Simulation summary

With r²SCAN, we obtain for a (0001)-oriented AlC$_3$Ti$_4$ surface (P6$_3$/mmc, no. 194) an E$_{surf}$ of 2.13 J/m^2.
With r²SCAN, we obtain for a (100)-oriented Al$_2$GeMgN$_4$ surface (Pmn2$_1$, no. 31) an E$_{surf}$ of 2.20 J/m^2.
With r²SCAN, we obtain for a (221)-oriented B$_2$FeNb$_2$ surface (P4/mbm, no. 127) an E$_{surf}$ of 3.37 J/m^2.
With r²SCAN, we obtain for a (150)-oriented Al$_2$Fe$_3$Si$_4$ surface (Cmcm, no. 63) (spin-unpolarized) an E$_{surf}$ of 1.98 J/m^2.
With r²SCAN, we obtain for a (100)-oriented FeMo$_6$Ta$_5$ surface (Immm, no. 71) an E$_{surf}$ of 2.83 J/m^2.
Calculations on a (010)-oriented La$_3$NSi surface (Pnma, no. 62) with r²SCAN yield an E$_{surf}$ of 0.79 J/m^2.
With r²SCAN, we obtain for a (101)-oriented CsHg$_8$ surface (I4/mmm, no. 139) (remark: perhaps lowered by a distortion) an E$_{surf}$ of 0.14 J/m^2.
With r2SCAN+rVV10, we obtain for the (001) surface of BaCaSn (Pnma) an E$_{surf}$ of 0.70 J/m^2.